Calculated properties

* La in place of Ge or Si at the interface of SiO2 on Si0.75Ge0.25(001), 0.83×10¹⁴ per cm²: r²SCAN (remark: includes band bending; an idealized interface; this method failed its lab check) potential step from the dopant (rise of SiO2's bands against Si0.75Ge0.25's) 1.07 eV